First-principles data

DFT-r2SCAN predicts that Pb in Fm-3m has an electronic density of states near the Fermi level (within about 0.2 eV) of 0.488 states/eV per atom, an average electron speed at the Fermi level of 14.53 10⁵ m/s, a VRH shear modulus G of 11.54 GPa, a polycrystalline Young's modulus (Hill) of 31.85 GPa, a C11 of 52.67 GPa and a C12 of 40.35 GPa. In the lab, it shows a shear modulus of 5.4 GPa, a Young's modulus of 16 GPa, a C11 of 47.6 GPa (single crystal, 298 K) and a C12 of 42.31 GPa (fcc, single crystal, 296 K).
DFT-HSE06 predicts that CaNiAgSi2 in I-4m2 (on the lattice of CaNiCuSi2) (remark: without LO-TO splitting) has an ω_max(Γ) of 466 cm-1.
DFT-r2SCAN gives SnAgIn in #129 a ρ0λ along c of 24.01 10⁻¹⁶ Ω m².
HISS predicts that ZnGa2SiAs4 in #121 (-1% biaxial strain in the (100) plane) has an atomic volume of 21.6 A^3/atom.
PET-OMat-S (machine-learned potential) gives ZnAl2B6 in P6/mmm a lowest zone-center optical phonon frequency (negative if imaginary) of 156.6 cm-1.
optB88-vdW predicts that SrZrP2O8 in #12 has a calculated band gap Eg of 4.18 eV.
DFT-r2SCAN predicts that RbLiGa2S4 in #82 (+3% biaxial strain in the (100) plane) has a calculated band gap Eg of 2.78 eV.
DFT-HSE06 predicts that Cs2SrMnBr6 in #164 has an atomic volume of 40.1 A^3/atom.